We ran SCAN on GaAlNP (space group Cm, No. 8) ((001) in-plane biaxial strain of +0.8%) and found that its calculated band gap E$_g$ is 0.48 eV.